[r2SCAN] Hf4 N5 Zr1 [I4/m, no. 87]: volume = 12 Å³/atom